Task: estimate the PBEsol result for tetragonal Ta3W2Cr3N4 (P4mm, tetragonal) (under 6 GPa).
Answer: density of states within about 0.4 eV of the Fermi level 0.375 states/eV per atom

Task: estimate the LDA result for rock-salt ZrC (under 10 GPa).
Answer: density of states within about 0.2 eV of the Fermi level 0.148 states/eV per atom

Q: What does PBEsol give for Na3AsSe3 (P213) (-2.4% biaxial strain in the (001) plane)?
A: The volume is 23.7 Å³/atom.

Q: What does HSE06@PBE give for tetragonal Cs2SiCl2F4 (I4/mmm, tetragonal) ((110) plane strained biaxially by +1%, remaining dimensions unchanged)?
A: The calculated smallest direct gap is 6.947 eV.